DFT results

crystal & symmetry & case & theory & remark & result & experimental value \\
\hline
VIrCoGa & F$\bar{4}$3m & - & mBEEF & - & DOS within ~0.4 eV of E$_F$ 0.295 states/eV per atom; spin polarisation in the vicinity of the Fermi level 86.55 %; maximum local spin moment 1.620 μB & - \\
Ba$_5$Bi$_2$O$_2$ & C2/m & - & DFT-HSE06 & - & computed E$_g$^dir 1.460 eV & - \\
2H-NbTe$_2$ & - & atomically thin sheet, layer number N = 1 & BEEF-vdW & - & work function 5.2 eV & - \\
Ir$_2$Co$_2$NiAl$_5$ & P2/m & (110) surface, 7.9 Å thick layer & PET-OMat-S (machine-learned potential) & - & γ$_{surf}$ 2.4 J m-2 & - \\
In2S3 & R-3c & Ag substituting for In, 1 in 16 & GW (G₀W₀@r2SCAN) & doubtful & computed largest eigenvalue gap in the neighborhood of the Fermi level 0.679 eV; computed energy gap between occupied and unoccupied states 0.679 eV & undoped In2S3 (β, I41/amd): band gap 2.1 eV (indirect) \\
ZrMnP & Pnma & (010) surface, 7.2 Å thick layer & PBEsol+DMFT & - & largest screened d-shell local moment in the paramagnetic phase 3.153 μB; highest instantaneous on-site magnetic moment of the d electrons 3.376 μB & - \\
Ba2MoO4 & I4/mmm & (001) surface, 6.7 Å film & CHGNet 0.3.0 (machine-learned potential) & - & γ$_{surf}$ 0.3 J m-2 & - \\
Hf$_2$NbSnS$_8$ & P2/m & - & HSE06+D3(BJ) & - & DOS within ~0.4 eV of E$_F$ 0.197 states/eV per atom & - \\